DFT results

At the r²SCAN level, Sc6O in P-31m shows a lattice constant a of 5.712 Å, a lattice constant c of 5.227 Å, a density of 3.213 g/cm³ and a mean distance to the nearest neighbour of 2.248 Å.
According to PBEsol, CrIr₇ in Fm3̄m (+1.5% biaxial strain in the (111) plane) has a lattice constant a of 7.678 Å, a density of 20.52 g/cm³, a mean distance to the nearest neighbour of 2.695 Å, a shortest distance from Cr to its first shell of neighbours of 2.695 Å, a longest distance from Cr to its first shell of neighbours of 2.734 Å and a strain normal to the (111) plane of -0.709 %.
According to HSE06, SnPb₂TeO₄Br₂ in Amm2 (-1.2% biaxial strain in the (100) plane) has a lattice constant a of 5.572 Å, a lattice constant b of 5.605 Å, a lattice constant c of 12.85 Å, a density of 7.320 g/cm³, a mean distance to the nearest neighbour of 2.370 Å and a shortest distance from Te to its first shell of neighbours of 1.992 Å.
At the r2SCAN+D3(BJ) level, Ta₂SiSeTe in P3m1 shows a lattice constant a of 3.635 Å, a lattice constant c of 9.413 Å, a density of 9.195 g/cm³, a mean distance to the nearest neighbour of 2.593 Å, a shortest distance from Te to its first shell of neighbours of 2.830 Å and a longest distance from Te to its first shell of neighbours of 2.830 Å.